[rev-vdW-DF2] N incorporated at one Si lattice site in the uppermost plane of the Si-terminated (111) facet of C54 TiSi2, c > b > a cell setting, N does not stay on the site when relaxed (remark: the clean surface is partly reconstructed): height of N above the clean surface's top atoms = -0.83 Å, displacement of N from the lattice site = 1.06 Å, distance from N to the nearest Si = 1.81 Å, distance from N to the nearest Ti = 1.96 Å, Bader charge of N = -1.74 e, largest displacement of a host atom = 0.33 Å
[rev-vdW-DF2] atomic N on the Si-terminated tetragonal WSi2(112) surface, 1.2 N/nm², most stable site: height of N above the clean surface's top atoms = 0.39 Å, distance from N to the nearest Si = 1.73 Å, distance from N to the nearest W = 2.16 Å, Bader charge of N = -1.91 e
[rev-vdW-DF2] Ru(0001) with N at the transition state for inward diffusion, nitrogen coverage 1.7 nm⁻², connecting the most favorable sites at most 2.15 Å and 2.15–4.3 Å beneath the surface: height of N above the clean surface's top atoms = -2.03 Å, distance from N to the nearest Ru = 1.83 Å, Bader charge of N = -0.93 e
[rev-vdW-DF2] N in place of one Si atom 1.4 Å below the Si-terminated MnP-type RhSi(011) surface, axes b < a < c, N relaxes off the site: height of N above the clean surface's top atoms = -0.15 Å, displacement of N from the lattice site = 1.30 Å, distance from N to the nearest Si = 1.77 Å, distance from N to the nearest Rh = 1.98 Å, Bader charge of N = -1.28 e, largest displacement of a host atom = 0.82 Å
[rev-vdW-DF2] N in a subsurface interstitial site of stepped Ir(211), N in its lowest-energy position at 2.15–4.3 Å depth, 1.4 atoms nm⁻²: height of N above the clean surface's top atoms = -2.99 Å, distance from N to the nearest Ir = 1.91 Å, Bader charge of N = -0.81 e
[rev-vdW-DF2] one nitrogen atom incorporated on the silicon sublattice of ScSi at 0.4 Å below the scandium-terminated (010) face, axes c < a < b, N relaxes off the site (remark: run without spin, though it may be magnetic; a host atom moved far off its site): height of N above the clean surface's top atoms = 0.78 Å, displacement of N from the lattice site = 1.47 Å, distance from N to the nearest Sc = 1.99 Å, Bader charge of N = -1.63 e, largest displacement of a host atom = 1.46 Å
[rev-vdW-DF2] N absorbed interstitially just beneath the Al3Sc(111) surface with Al/Sc termination, 4 N* per cell, areal density 4.6 nm⁻², weakest-binding one moved to its minimum-energy site 2.15–4.3 Å under the surface, other N* staying adsorbed: height of N above the clean surface's top atoms = -3.71 Å, distance from N to the nearest Al = 2.03 Å, distance from N to the nearest Sc = 2.16 Å, distance from N to the nearest other N of the layer = 4.91 Å, Bader charge of N = -2.53 e
[rev-vdW-DF2] N absorbed interstitially just beneath the NiAl(110) surface with Al/Ni termination, 1.4 N/nm², most stable site at depth ≤ 2.15 Å: height of N above the clean surface's top atoms = -0.77 Å, distance from N to the nearest Al = 1.84 Å, distance from N to the nearest Ni = 1.96 Å, Bader charge of N = -1.76 e
[rev-vdW-DF2] single N-for-Ti substitution 1.1 Å under the mixed Si–Ti termination of Ti5Si3(0001), N moves off-site on relaxation (remark: not fully relaxed; a whole plane shifted sideways, so it may depend on the slab's size): height of N above the clean surface's top atoms = 0.63 Å, displacement of N from the lattice site = 2.17 Å, distance from N to the nearest Si = 1.83 Å, distance from N to the nearest Ti = 1.90 Å, Bader charge of N = -1.65 e, largest displacement of a host atom = 1.03 Å
[rev-vdW-DF2] one substitutional nitrogen atom on the molybdenum sublattice 2.3 Å beneath the Mo/Si-terminated (110) facet of tetragonal-phase MoSi2, N moves off-site on relaxation (remark: metastable, as the impurity lies over 1 eV lower away from the site): height of N above the clean surface's top atoms = -1.78 Å, displacement of N from the lattice site = 1.29 Å, distance from N to the nearest Si = 1.84 Å, Bader charge of N = -2.03 e, largest displacement of a host atom = 0.24 Å
[rev-vdW-DF2] subsurface interstitial N under the stepped Mo(321) surface, 1.8 N atoms/nm², most stable site 2.15 to 4.3 Å deep: height of N above the clean surface's top atoms = -5.20 Å, distance from N to the nearest Mo = 1.95 Å, Bader charge of N = -1.44 e
[rev-vdW-DF2] interstitial N in the subsurface of Si-terminated NiSi2(111), N in its lowest-energy position at 2.58–5.16 Å depth, 2.0 atoms nm⁻² (remark: a whole plane shifted sideways, so it may depend on the slab's size): height of N above the clean surface's top atoms = -4.92 Å, distance from N to the nearest Si = 1.69 Å, distance from N to the nearest Ni = 1.85 Å, Bader charge of N = -1.89 e
[rev-vdW-DF2] N* on Rh(111), 6 N adatoms per cell (10.6 nm⁻²), the most weakly bound one in its preferred site while the rest remain adsorbed (remark: metastable, as a structure with two adatoms bonded lies lower): height of N above the clean surface's top atoms = 1.32 Å, distance from N to the nearest Rh = 1.89 Å, distance from N to the nearest other N of the layer = 2.69 Å, Bader charge of N = -0.56 e
[rev-vdW-DF2] N absorbed interstitially just beneath the NiSi(111) surface with Ni/Si termination, axes b < a < c, 1.3 N atoms/nm², most stable site up to 2.15 Å deep: height of N above the clean surface's top atoms = -1.87 Å, distance from N to the nearest Si = 1.77 Å, distance from N to the nearest Ni = 1.98 Å, Bader charge of N = -2.09 e
[rev-vdW-DF2] one N atom filling a monovacancy 1.8 Å beneath the Cu(100) surface, N moves off-site on relaxation: height of N above the clean surface's top atoms = 0.57 Å, displacement of N from the lattice site = 2.33 Å, distance from N to the nearest Cu = 1.89 Å, Bader charge of N = -0.99 e, largest displacement of a host atom = 0.04 Å
[rev-vdW-DF2] TS for inward diffusion of N at Al-terminated Al3Ta(110), θ_N = 1.4 atoms/nm², between the lowest surface minimum and the lowest subsurface minimum at depth ≤ 2.15 Å: height of N above the clean surface's top atoms = -1.42 Å, distance from N to the nearest Al = 1.82 Å, distance from N to the nearest Ta = 2.01 Å, Bader charge of N = -2.21 e
[rev-vdW-DF2] N substituting for one Al atom at a depth of 4.7 Å in Al-terminated θ-CuAl2(001), N moves off-site on relaxation (remark: metastable, as a structure with a displaced host atom lies lower): height of N above the clean surface's top atoms = -6.10 Å, displacement of N from the lattice site = 1.70 Å, distance from N to the nearest Al = 1.89 Å, Bader charge of N = -2.35 e, largest displacement of a host atom = 0.81 Å
[rev-vdW-DF2] the transition state for diffusion of N into the Si-terminated ZrSi2(021) surface, axes c < a < b, 1.6 N atoms/nm², between its most stable site on the surface and that up to 2.58 Å deep: height of N above the clean surface's top atoms = -0.10 Å, distance from N to the nearest Si = 1.74 Å, Bader charge of N = -1.74 e
[rev-vdW-DF2] N in place of one Ir atom 2.3 Å below the Al/Ir-terminated IrAl(110) surface, N relaxes off the site: height of N above the clean surface's top atoms = -3.09 Å, displacement of N from the lattice site = 1.12 Å, distance from N to the nearest Al = 1.96 Å, distance from N to the nearest Ir = 2.11 Å, Bader charge of N = -2.01 e, largest displacement of a host atom = 0.25 Å
[rev-vdW-DF2] N substituting for one Si atom in the top layer of Si/Ti-terminated TiSi(210), axes b < c < a: height of N above the clean surface's top atoms = -0.45 Å, displacement of N from the lattice site = 0.69 Å, distance from N to the nearest Ti = 1.96 Å, Bader charge of N = -1.49 e, largest displacement of a host atom = 0.33 Å
[rev-vdW-DF2] one N atom filling a monovacancy 4.6 Å beneath the Nb(110) surface, N moves off-site on relaxation: height of N above the clean surface's top atoms = -4.60 Å, displacement of N from the lattice site = 1.60 Å, distance from N to the nearest Nb = 2.12 Å, Bader charge of N = -1.53 e, largest displacement of a host atom = 0.43 Å